Relaxed structures from a DFT study of Si on Al's site near the interface of amorphous Al2O3 on amorphous InGaZn4O7

They can include metastable forms and reference structures, such as a clean host or a free molecule. Learned potentials proposed many of the starting structures, and made any amorphous part.

A periodic cell (Al51Ga11In11O155SiZn44, net moment 1 μB), relaxed in HSE06:
273
Lattice="11 0 0 0 11 0 0 0 25.5228" pbc="T T T"
Al 3.618 1.343 0.014
Zn 3.555 4.379 0.042
Zn 0.553 1.339 0.177
O 5.502 3.87 0.154
O 8.559 7.75 0.16
Al 10.681 4.574 0.329
Zn 2.211 6.994 0.402
Zn 10.506 7.894 0.444
Zn 5.086 8.634 0.383
Ga 6.638 0.487 0.501
O 7.001 9.719 0.566
In 7.567 5.811 0.676
O 3.198 8.853 0.768
Zn 8.618 2.28 1.413
O 2.99 5.602 1.41
O 6.007 7.197 1.406
O 3.945 1.847 1.674
O 10.431 1.532 1.798
O 7.755 3.961 2.04
O 6.868 1.351 2.098
O 10.863 4.455 2.108
O 0.885 7.584 2.07
In 7.747 8.436 2.107
In 5.709 3.177 2.256
Zn 4.463 6.504 2.363
O 8.641 6.56 2.522
Zn 1.362 5.667 2.567
Zn 2.375 8.895 2.621
Zn 10.739 10.873 2.772
O 9.55 9.333 2.921
O 1.697 10.677 3.007
Ga 3.07 0.947 3.051
Zn 0.334 2.761 3.145
O 4.871 4.854 3.285
Zn 10.507 7.679 3.514
In 8.936 4.795 3.611
O 3.816 7.907 3.595
O 6.978 9.58 3.625
Zn 6.335 0.626 3.845
O 2.173 2.421 3.8
O 4.425 10.989 3.826
O 5.521 2.51 4.365
O 1.96 5.453 4.433
Zn 5.285 8.963 4.417
In 3.439 3.846 4.632
Ga 8.669 10.001 4.574
O 10.3 0.144 4.748
O 10.195 3.354 4.678
Zn 5.767 5.721 4.789
O 0.952 8.379 4.814
O 9.95 6.307 4.98
Zn 2.622 7.293 5.039
Zn 1.042 10.323 5.207
O 7.7 0.418 5.338
O 7.579 4.997 5.253
O 6.364 7.367 5.518
Zn 4.33 0.504 5.713
In 0.375 4.822 5.715
Zn 9.427 1.575 5.849
O 8.938 8.633 5.782
Ga 8.142 6.858 5.857
In 6.459 3.238 6.149
O 4.665 4.652 6.055
O 2.474 0.249 6.184
O 5.129 9.753 6.199
In 10.778 7.971 6.544
O 1.854 3.592 6.647
O 3.279 7.75 6.791
Zn 1.494 1.695 6.853
Zn 6.691 10.771 6.907
O 5.436 1.455 7.06
O 8.194 2.448 7.119
Zn 5.33 8.093 7.164
O 0.564 6.193 7.377
O 0.767 9.545 7.385
Zn 2.81 9.598 7.434
O 10.728 1.476 7.525
O 8.676 6.864 7.694
Zn 4.67 5.099 7.934
O 6.232 4.024 8.192
Zn 2.356 6.785 8.155
Zn 9.708 2.872 8.444
Ga 1.947 3.834 8.505
O 5.563 6.763 8.529
O 6.84 9.653 8.476
Zn 4.223 1.216 8.561
Zn 0.069 10.865 8.59
Zn 6.953 2.297 8.707
Zn 7.267 5.655 8.723
Zn 10.221 5.751 8.848
O 3.861 10.334 8.934
O 2.614 2.194 9.011
O 3.1 5.141 9.063
In 8.382 8.448 9.139
O 8.758 4.498 9.219
O 0.324 3.988 9.317
O 2.231 7.916 9.655
O 9.526 10.129 9.656
O 5.684 1.409 9.944
Zn 5.683 10.206 10.04
O 8.565 2.046 10.064
O 10.321 7.2 10.166
O 1.142 0.016 10.258
O 7.51 7.072 10.444
Zn 5.533 7.289 10.389
Ga 8.495 0.329 10.697
In 2.827 9.656 10.668
Ga 8.394 3.756 10.89
Ga 1.029 7.284 10.86
In 2.125 1.731 11.009
Zn 3.429 5.182 11.136
Zn 0.351 4.39 11.293
O 4.698 8.826 11.251
Zn 10.775 9.962 11.306
O 7.141 10.357 11.346
Ga 5.437 2.463 11.394
O 6.647 3.866 11.405
O 1.642 5.747 11.636
O 3.783 3.282 11.676
O 9.537 4.895 11.787
Zn 8.973 6.911 11.758
O 3.429 0.356 11.857
O 4.914 6.161 11.968
O 1.179 8.781 11.955
O 0.615 2.637 12.135
O 9.634 0.295 12.161
O 9.39 8.556 12.75
Zn 6.444 5.309 12.752
Ga 10.12 1.809 13.009
Zn 4.787 7.873 12.978
Zn 7.812 9.657 13.014
O 5.635 1.616 13.14
O 8.53 2.762 13.163
Al 4.07 0.662 13.443
Zn 0.1 8.577 13.607
Zn 9.278 4.701 13.725
O 7.992 6.133 13.658
Zn 4.17 3.501 13.752
O 3.056 7.534 14.089
O 6.372 8.339 14.12
O 3.114 1.902 14.173
Ga 7.027 2.4 14.184
Zn 1.398 2.802 14.168
O 6.083 4.077 14.33
O 2.665 4.745 14.313
O 0.554 6.789 14.347
O 4.231 10.092 14.34
O 0.057 1.326 14.449
O 10.787 4.019 14.538
Si 2.133 6.27 14.594
O 7.221 10.678 14.613
O 1.237 9.748 14.743
Al 7.623 7.299 14.962
Al 2.855 9.101 14.989
Al 5.811 9.778 15.255
Al 0.314 0.043 15.54
O 7.731 1.903 15.849
O 9.182 7.761 15.855
Al 8.081 0.2 16.032
O 9.673 10.442 15.975
Al 5.914 4.793 16.052
O 4.313 5.648 16.104
Al 0.03 6.871 16.091
O 4.627 3.206 16.207
Al 10.869 3.915 16.245
O 1.855 6.188 16.233
O 6.759 6.425 16.199
O 1.581 3.276 16.33
Al 3.131 4.251 16.302
O 5.358 0.164 16.583
O 3.191 8.658 16.612
O 6.438 8.922 16.702
O 10.184 5.503 16.778
O 0.917 0.559 17.023
O 7.435 4.211 16.96
Al 9.723 9.018 17.008
O 0.349 8.324 17.09
Al 4.886 1.767 17.182
O 9.875 2.965 17.271
Al 7.981 2.588 17.548
Al 3.473 6.381 17.539
Al 1.632 1.98 17.585
Al 8.602 5.356 17.631
Al 6.4 7.45 17.785
Al 1.953 8.724 17.848
O 7.737 10.993 17.774
O 3.305 1.526 17.978
O 3.082 4.663 18.048
Al 6.088 10.236 18.004
O 6.206 2.377 18.247
O 5.024 6.526 18.462
O 7.768 6.599 18.57
O 2.438 7.255 18.651
O 9.473 9.434 18.703
O 2.198 10.085 18.894
O 1.092 2.914 18.975
O 8.816 1.893 19.07
Al 10.204 3.073 19.143
O 5.929 8.802 19.064
O 9.134 4.556 19.173
Al 8.941 0.141 19.266
O 5.113 0.155 19.349
Al 3.347 0.355 19.314
Al 2.516 4.154 19.63
Al 5.761 3.095 19.77
O 6.45 4.694 20.092
O 1.116 5.314 20.07
Al 5.188 5.924 20.113
Al 10.005 8.51 20.092
O 3.967 3.061 20.162
Al 8.151 5.641 20.197
O 0.728 8.424 20.18
O 10.673 0.266 20.283
Al 2 6.984 20.35
O 9.319 7.004 20.477
Al 1.177 10.164 20.467
O 3.566 5.551 20.647
Al 5.031 8.63 20.58
O 7.766 10.799 20.574
O 2.455 0.428 20.841
Al 6.126 0.334 20.91
O 10.512 3.041 20.969
O 3.311 8.318 20.99
O 5.952 2.064 21.186
O 5.859 7.155 21.196
Al 0.523 4.403 21.433
Al 10.745 1.439 21.69
O 9.525 9.191 21.662
O 5.294 9.97 21.663
Al 4.315 2.596 21.891
O 2.146 3.789 21.998
O 8.353 5.567 22.044
O 1.829 6.638 22.142
Al 9.027 7.307 22.208
Al 8.417 10.483 22.247
O 0.936 10.093 22.39
O 9.232 1.13 22.534
Al 3.269 5.324 22.514
Al 2.348 0.322 22.629
O 3.981 1.125 22.796
O 4.707 4.071 22.824
Al 2.983 8.05 22.761
O 1.072 1.634 22.93
O 6.836 0.31 22.979
O 10.753 4.841 22.965
O 7.626 7.95 23.006
Al 5.976 7.212 23.097
O 4.214 6.804 23.155
O 10.439 7.499 23.277
O 7.544 3.381 23.394
Al 8.932 4.595 23.357
Al 10.617 9.308 23.398
Al 5.064 10.533 23.396
Al 7.887 1.661 23.545
O 3.259 9.821 23.476
Al 0.817 6.356 23.666
Al 1.64 3.27 23.756
O 8.966 9.947 23.907
Al 6.035 4.217 24.012
O 2.262 5.074 24.068
O 5.744 8.852 24.09
O 6.543 5.873 24.21
O 1.941 7.852 24.224
Al 7.7 8.884 24.561
O 3.018 2.734 24.732
Al 2.117 9.559 24.999
O 5.045 0.39 25.079
O 0.389 3.165 25.075
O 9.066 4.732 25.127
O 0.3 9.52 25.096
O 7.997 1.467 25.261
O 2.169 0.326 25.411
O 0.335 6.142 25.418

A periodic cell (Al103Ga22In22O310SiZn88, charge +1), relaxed in HSE06:
546
Lattice="11 11 0 -11 11 0 0 0 25.5228" pbc="T T T"
Zn 3.56 4.385 0.029
Al -7.381 12.342 0.023
Al 3.625 12.349 0.026
Zn 3.575 15.39 0.042
Zn 0.556 1.34 0.155
O -2.441 7.759 0.162
Zn 0.563 12.347 0.188
O -5.489 14.88 0.162
O 5.523 14.889 0.162
O -2.432 18.759 0.163
Al -0.312 4.582 0.323
Al -0.311 15.593 0.333
Zn 2.248 17.962 0.337
Zn 2.231 6.992 0.386
Zn -0.486 7.907 0.421
Zn -5.906 8.633 0.365
Zn 5.092 8.641 0.365
Zn -0.478 18.906 0.423
Ga -4.358 11.495 0.5
Ga 6.649 11.495 0.492
O -4 9.727 0.564
O 7.007 9.726 0.56
In -3.429 5.826 0.664
In -3.419 16.826 0.659
O -7.797 8.834 0.757
O 3.206 8.851 0.77
O 2.997 5.606 1.413
O -4.986 7.202 1.416
O 6.016 7.202 1.406
Zn -2.373 13.282 1.413
Zn 8.621 13.297 1.4
O 2.999 16.615 1.419
O -7.039 12.853 1.682
O 3.962 12.86 1.687
O -0.56 1.55 1.801
O -0.559 12.555 1.827
O -3.221 14.969 2.048
O -3.224 3.979 2.054
O -0.128 4.466 2.107
O 0.882 7.598 2.085
In 7.752 8.447 2.097
In -3.249 8.455 2.101
O -4.13 12.354 2.106
O 6.879 12.358 2.094
O -0.133 15.485 2.117
O 0.874 18.602 2.09
In -5.269 14.19 2.248
In 5.726 14.19 2.252
Zn 4.468 6.516 2.358
Zn 4.464 17.526 2.37
O -2.339 6.59 2.543
O -2.349 17.577 2.539
Zn 1.365 5.692 2.561
Zn -8.62 8.888 2.591
Zn 2.37 8.915 2.611
Zn 1.368 16.702 2.562
Zn -0.256 10.894 2.801
Zn 10.71 10.888 2.754
O -1.46 9.369 2.926
O -1.451 20.342 2.935
O -9.31 10.678 3.025
O 1.693 10.694 3.019
Ga -7.929 11.958 3.041
Ga 3.065 11.96 3.047
Zn 0.34 2.778 3.138
Zn 0.34 13.793 3.153
O -6.113 15.868 3.284
O 4.869 15.871 3.288
Zn -0.514 7.697 3.518
Zn -0.493 18.69 3.531
In -2.052 4.819 3.621
O -7.197 7.916 3.617
O 3.809 7.913 3.595
O -4.045 9.587 3.621
O 6.978 9.579 3.623
In -2.052 15.815 3.62
O 2.183 2.434 3.794
O 4.414 11.017 3.842
Zn 6.319 11.645 3.848
O 2.184 13.449 3.793
O -6.602 11.009 3.861
Zn -4.692 11.638 3.858
O 5.562 13.546 4.344
O 1.977 5.447 4.429
Zn -5.704 8.941 4.444
Zn 5.301 8.938 4.407
O -5.465 13.536 4.357
O 1.958 16.471 4.438
In 3.464 3.846 4.609
Ga -2.362 10.011 4.572
Ga 8.661 9.996 4.58
In 3.438 14.864 4.615
O -0.788 3.371 4.675
O -0.781 14.402 4.685
Zn -5.248 5.713 4.808
O 0.92 8.373 4.841
O 10.3 11.147 4.751
O -0.735 11.163 4.779
Zn -5.217 16.7 4.806
O 0.941 19.392 4.863
O -1.023 6.278 4.993
Zn 2.605 7.317 5.034
O -1.039 17.32 5.01
Zn -9.922 10.345 5.081
Zn 2.622 18.311 5.076
O -3.421 5.019 5.26
Zn 0.971 10.311 5.284
O 7.701 11.424 5.331
O -3.403 15.991 5.27
O -3.334 11.412 5.365
O 6.369 7.349 5.532
O -4.671 7.361 5.543
In 0.4 4.811 5.704
O -2.077 8.596 5.713
Zn 4.261 11.43 5.737
In 0.386 15.842 5.731
Zn -6.728 11.458 5.751
O -2.067 19.636 5.802
Ga -2.892 6.856 5.877
Zn -1.583 12.543 5.934
Zn 9.424 12.538 5.889
Ga -2.858 17.849 5.886
O -6.342 15.633 6.062
O 4.633 15.644 6.065
O -5.89 9.735 6.217
O 5.144 9.731 6.169
O -8.593 11.196 6.215
O 2.417 11.223 6.233
In -4.548 14.206 6.176
In 6.445 14.229 6.157
In -0.274 7.915 6.559
In -0.232 18.965 6.584
O 1.813 3.554 6.656
O 1.802 14.602 6.677
O 3.251 7.753 6.796
Zn -4.341 10.778 6.942
Zn 6.661 10.803 6.884
O 3.249 18.722 6.85
Zn 1.492 1.65 6.974
O -5.622 12.449 7.045
O 5.395 12.454 7.008
Zn 1.53 12.68 7.023
O 8.193 13.453 7.119
Zn -5.684 8.108 7.217
Zn 5.302 8.106 7.177
O -2.816 13.445 7.154
O 0.559 6.15 7.376
O 0.661 9.537 7.381
O 0.555 17.17 7.415
Zn -8.23 9.578 7.474
Zn 2.704 9.56 7.501
O -0.302 1.419 7.567
O -0.292 12.505 7.592
O 0.777 20.386 7.611
O -2.287 6.904 7.693
O -2.291 17.871 7.719
Zn 4.7 5.111 7.941
Zn 4.658 16.113 7.952
Zn 2.353 6.747 8.151
O -4.739 15.039 8.189
O 6.229 15.038 8.171
Zn 2.309 17.82 8.254
Zn -1.295 2.842 8.486
Ga 1.943 3.828 8.508
O -5.428 6.755 8.539
O 5.591 6.768 8.525
O -4.159 9.639 8.492
O 6.782 9.693 8.452
Ga 1.962 14.855 8.526
Zn 0.016 10.858 8.63
Zn -6.774 12.191 8.594
Zn 4.239 12.204 8.55
Zn -1.303 13.869 8.554
Zn 6.972 13.345 8.739
Zn 0.058 21.819 8.653
Zn -3.733 5.665 8.783
Zn -4.01 13.356 8.803
Zn -3.685 16.617 8.811
Zn -0.803 5.728 8.866
O 3.849 10.323 8.905
O 2.578 13.152 8.898
O 3.11 5.126 9.044
O -7.164 10.312 8.95
O -8.429 13.155 8.977
Zn -0.738 16.727 8.955
In 8.302 8.487 9.073
O 3.108 16.137 9.119
O -2.263 4.476 9.25
In -2.59 8.481 9.209
O 0.311 3.979 9.302
O 0.405 15.023 9.448
O -2.199 15.476 9.356
O 2.159 7.967 9.576
O 9.483 10.094 9.662
O -1.465 10.158 9.742
O 5.693 12.41 9.917
O 2.415 18.73 9.899
O -5.327 12.423 9.954
O -0.713 7.212 10.135
Zn -5.267 10.229 10.093
Zn 5.657 10.223 10.053
O 8.555 13.035 10.067
O -2.44 13.055 10.1
O 1.176 11.028 10.234
O -9.862 10.973 10.3
O -0.516 18.12 10.28
O -3.493 7.072 10.441
Zn -5.482 7.299 10.399
Zn 5.541 7.269 10.393
O -3.461 18.094 10.404
In -8.153 9.633 10.72
In 2.829 9.646 10.653
Ga 8.483 11.32 10.716
Ga 0.992 7.324 10.819
Ga -2.432 11.387 10.846
Ga -2.608 3.725 10.954
In -8.873 12.699 11.018
In 2.155 12.738 10.973
Ga -2.572 14.697 11.116
Ga 1.121 18.259 11.078
Zn 3.428 5.178 11.172
O 4.688 8.803 11.224
Zn 3.471 16.118 11.209
Zn 0.356 4.396 11.293
O -6.232 8.867 11.263
Zn -0.16 10.072 11.4
O -3.812 10.396 11.395
O 7.115 10.357 11.352
Ga -5.574 13.487 11.409
Ga 5.407 13.457 11.382
O -4.39 14.919 11.357
O 6.623 14.859 11.395
Zn 0.404 15.417 11.409
Zn -0.273 20.894 11.354
O 3.722 14.196 11.515
O 1.631 5.777 11.556
O -7.253 14.27 11.649
Zn -2.003 17.959 11.706
O -1.452 4.91 11.782
Zn -2.046 6.912 11.777
O 3.492 11.335 11.788
O 1.191 8.786 11.946
O -7.558 11.345 11.872
O -1.405 15.952 11.867
O -6.065 6.151 11.953
O 4.924 6.161 11.963
O 1.19 19.815 12.049
O 0.636 2.65 12.115
O 9.647 11.319 12.136
O 1.724 16.774 12.079
O -1.226 11.429 12.23
O 0.72 13.664 12.168
O -1.607 8.571 12.733
O -1.586 19.629 12.665
Zn -4.582 5.279 12.785
Zn -4.516 16.329 12.764
O -2.571 13.664 12.918
Ga -0.838 1.808 13
Zn -6.236 7.867 12.987
Zn 4.753 7.87 12.977
Zn -3.215 9.613 13.045
Zn 7.775 9.617 13.016
O -2.442 2.754 13.077
O -5.387 12.641 13.142
O 5.656 12.614 13.123
Ga -0.838 13.014 13.151
Al 4.125 11.551 13.385
Al -6.927 11.64 13.468
O -3.002 6.141 13.639
Zn 0.093 8.561 13.607
O -3.019 17.248 13.639
Zn -1.705 4.73 13.726
Zn 0.044 19.579 13.703
Zn -6.828 14.479 13.785
Zn -1.332 16.334 13.821
O 3.037 18.576 13.896
Al 2.054 17.095 14.04
O 3.023 7.495 14.075
O -4.619 8.32 14.131
O 6.333 8.365 14.09
Ga -3.949 13.454 14.123
Zn 1.572 13.714 14.14
Zn 4.319 14.258 14.085
Zn 1.409 2.787 14.188
O -7.885 12.886 14.185
Ga 7.108 13.36 14.161
O 2.751 15.446 14.247
O 2.627 4.721 14.274
O 0.516 6.754 14.322
O 4.232 9.999 14.299
O 3.189 12.671 14.252
O -4.928 15.099 14.311
O 0.268 17.684 14.277
O 0.114 1.263 14.406
O -6.777 10.078 14.38
O -0.46 14.778 14.394
O 6.205 15.037 14.358
O -0.251 3.946 14.531
O 0.166 12.313 14.463
Si 2.096 6.238 14.582
O -3.786 10.661 14.616
O 7.22 10.673 14.609
O 1.238 9.697 14.758
O 1.247 20.676 14.83
Al -3.355 7.297 14.962
Al -8.134 8.971 14.953
Al 2.852 9.048 14.994
Al -3.475 18.333 14.985
Al -5.19 9.771 15.263
Al 5.791 9.789 15.251
Al 0.349 11.023 15.545
Al -10.659 11.022 15.556
O -1.795 7.789 15.825
O -3.249 12.927 15.774
O 7.805 12.876 15.824
O -2.028 18.823 15.886
O 9.708 10.411 15.974
O -1.312 10.456 15.954
Al -2.897 11.226 15.99
Al 8.117 11.164 16.021
Al -5.117 15.784 16.047
O 4.389 16.69 16.017
O 1.904 17.032 16.019
O 4.268 5.644 16.083
Al -0.005 6.872 16.078
Al -0.224 14.773 16.108
Al 5.931 15.789 16.062
Al 0.27 17.698 16.093
Al -0.156 3.913 16.244
O 1.807 6.158 16.218
O -4.124 6.397 16.242
O -6.391 14.213 16.194
O 4.591 14.236 16.162
Al 3.003 15.423 16.156
O -4.324 17.412 16.189
O 1.564 3.282 16.332
Al 3.105 4.257 16.318
O 1.509 14.263 16.26
O 5.335 11.178 16.547
O -7.809 8.452 16.592
O 3.178 8.582 16.617
O -5.651 11.161 16.587
O -0.838 16.43 16.616
O -0.871 5.498 16.735
O -4.553 8.922 16.708
O 6.34 8.91 16.692
O -3.578 15.206 16.943
O -3.585 4.171 16.983
Al -1.271 9.04 16.996
O 0.922 11.531 17.045
O -10.094 11.572 17.04
Al -1.279 19.946 16.976
O 0.338 8.312 17.097
Al 4.849 12.787 17.131
O 0.339 19.2 17.059
Al -6.13 12.768 17.165
O -1.158 13.895 17.243
O -1.116 2.945 17.279
Al 3.503 17.49 17.393
Al 3.465 6.41 17.521
Al 1.626 12.994 17.525
Al -3.031 13.575 17.526
Al 7.977 13.558 17.541
Al 1.615 1.994 17.597
Al -2.455 5.372 17.605
Al -2.393 16.364 17.562
O -3.249 11.05 17.74
Al 6.388 7.447 17.775
Al -4.576 7.471 17.801
O 7.723 10.97 17.752
Al 1.931 19.667 17.835
Al 1.936 8.71 17.856
O 3.29 12.537 17.95
O 3.09 15.723 17.937
Al 6.058 10.235 17.979
Al -4.887 10.257 17.996
O -7.705 12.535 17.969
O 3.076 4.68 18.05
O -4.807 13.378 18.224
O 6.177 13.354 18.217
O -5.981 6.576 18.426
O 5.011 6.534 18.461
O -3.228 17.591 18.529
O -3.234 6.611 18.602
O 2.415 18.199 18.614
O 2.421 7.244 18.658
O -1.546 9.448 18.692
O -1.497 20.431 18.673
O -8.785 10.052 18.84
O 2.205 10.074 18.89
O 1.093 13.938 18.914
O 1.09 2.929 18.989
Al -0.813 3.078 19.138
O -5.029 8.832 19.074
O 5.948 8.806 19.068
O -2.206 12.927 19.096
O 8.805 12.879 19.065
Al -0.79 14.08 19.111
O -1.821 15.585 19.11
O -1.874 4.562 19.153
Al 8.934 11.122 19.239
O 5.087 11.141 19.326
O -5.885 11.162 19.335
Al -2.054 11.17 19.26
Al -7.652 11.334 19.273
Al 3.327 11.371 19.285
Al 2.513 15.181 19.485
Al 2.516 4.166 19.629
Al 5.731 14.101 19.733
Al -5.233 14.103 19.751
O -4.566 4.696 20.062
O 1.116 5.321 20.082
Al -5.818 5.939 20.066
Al 5.189 5.929 20.108
Al -1.005 8.517 20.078
O 3.935 14.097 20.11
O -4.539 15.702 20.074
O 1.14 16.287 20.065
Al -2.827 16.637 20.149
O 0.738 19.411 20.148
Al -0.987 19.512 20.071
Al -2.845 5.641 20.19
O 0.72 8.434 20.172
O -7.026 14.079 20.157
O -0.334 11.269 20.271
O 10.683 11.258 20.269
Al 2.035 17.953 20.326
Al 1.993 6.99 20.355
Al -9.817 10.147 20.431
O -1.663 7.002 20.481
Al 1.174 10.17 20.451
O -1.697 18.018 20.453
Al -5.954 8.638 20.571
Al 5.032 8.643 20.573
O -3.234 10.812 20.565
O 7.758 10.804 20.561
O 3.568 16.578 20.628
O 3.571 5.556 20.658
O -8.538 11.407 20.801
O 2.439 11.454 20.821
Al -4.877 11.342 20.886
Al 6.109 11.346 20.866
O -0.456 14.033 20.945
O -0.501 3.042 20.97
O -7.681 8.329 20.967
O 3.31 8.329 20.992
O -5.138 7.155 21.18
O 5.851 7.163 21.198
O -5.04 13.072 21.172
O 5.898 13.068 21.153
Al 0.517 4.399 21.43
Al 0.581 15.363 21.427
O -1.472 20.193 21.648
Al -0.254 1.432 21.672
O -1.479 9.196 21.657
O -5.698 9.98 21.657
O 5.291 9.991 21.655
Al -0.251 12.437 21.684
Al -6.671 13.605 21.877
Al 4.248 13.632 21.856
O 2.142 3.791 22.006
O -2.65 5.569 22.042
O 2.197 14.763 22.046
O -2.616 16.551 22.018
O 1.831 6.649 22.149
O 1.838 17.634 22.129
Al -1.968 7.31 22.203
Al -2.585 10.493 22.236
Al 8.411 10.488 22.229
Al -1.976 18.3 22.186
O -10.046 10.073 22.364
O 0.935 10.105 22.376
Al 3.271 5.332 22.514
O -1.765 12.137 22.53
O 9.239 12.127 22.526
Al 3.287 16.334 22.504
Al -8.643 11.315 22.586
Al 2.345 11.336 22.609
Al -8.02 8.063 22.736
Al 2.986 8.062 22.761
O -7.021 12.132 22.775
O 3.961 12.152 22.791
O -6.29 15.071 22.834
O 4.714 15.083 22.816
O 1.08 1.618 22.921
O 1.063 12.637 22.949
O -0.245 4.849 22.968
O -3.369 7.948 23.004
O 7.633 7.935 23.005
O -4.16 11.319 22.988
O 6.839 11.322 22.984
O -0.208 15.813 22.962
O -6.783 6.826 23.149
Al -5.02 7.214 23.078
Al 5.974 7.218 23.089
O 4.213 6.812 23.168
O -0.562 7.508 23.284
Al -2.042 15.59 23.339
O -0.562 18.49 23.259
Al -2.064 4.599 23.352
Al -0.384 9.321 23.384
Al -5.929 10.548 23.387
Al 5.066 10.565 23.381
O -3.443 14.386 23.402
O 7.552 14.383 23.396
Al -0.382 20.305 23.365
O -7.738 9.839 23.475
O 3.256 9.842 23.481
Al -3.105 12.665 23.547
Al 7.897 12.663 23.539
Al 0.82 17.357 23.644
Al 1.646 3.266 23.748
Al 0.817 6.364 23.662
Al 1.646 14.279 23.777
O 8.968 9.944 23.891
O -2.035 9.955 23.902
Al -4.954 15.221 24.011
Al 6.041 15.22 23.999
O 2.268 5.077 24.075
O -5.247 8.863 24.083
O 5.752 8.866 24.079
O 2.283 16.099 24.084
O -4.46 5.88 24.21
O 1.942 7.866 24.226
O -4.457 16.879 24.213
O 1.937 18.868 24.201
Al 7.704 8.888 24.547
Al -3.301 8.892 24.55
O -7.989 13.729 24.744
O 3.017 13.744 24.763
Al -8.88 9.565 24.988
Al 2.122 9.573 25
O 0.386 3.165 25.068
O -1.931 4.74 25.13
O 0.303 9.538 25.088
O -5.952 11.403 25.078
O 5.051 11.406 25.078
O 0.398 14.175 25.103
O -1.92 15.749 25.117
O 0.3 20.533 25.076
O -2.995 12.474 25.268
O 8.016 12.472 25.259
O 0.344 6.151 25.423
O 0.348 17.157 25.414
O -8.825 11.316 25.477
O 2.177 11.328 25.467
